First-principles data

We ran r2SCAN on the (110) surface of ScNiC2 in P4/nmm (no spin) and found that its work function is 3.63 eV. When the (10-10) surface of Re2Os in #194 is calculated with r2SCAN+rVV10, the work function is 5.16 eV.